Simulation summary

substrate-free HfO2 film 7 cation layers thick, cut parallel to the (112) plane of the tetragonal P42/nmc crystal, 3.6 x 3.6 x 5.2 Å reference cell for hkl, uncovered surfaces | one-shot HSE06 on r2SCAN+rVV10 orbitals and geometries (remark: not checked against measurements) | γ_surf (mean of both faces) 1.5 J/m^2
a free-standing (100) film of 8 cation layers cut from rock salt (Fm-3m) GaN, 2×2 cell, with 3 H2O taken up on each face per 36 Å² cell | r2SCAN on r2SCAN+rVV10 geometries (remark: the same calculation in r2SCAN+rVV10 missed its lab check; it may have no barrier to the lower form; only metastable) | γ_surf (mean of both faces, relative to the crystal and free H2O at 0 K) -1.2 J/m^2 | energy of adsorption on the initially bare film, per H2O (negative when energetically favoured) -1.730 eV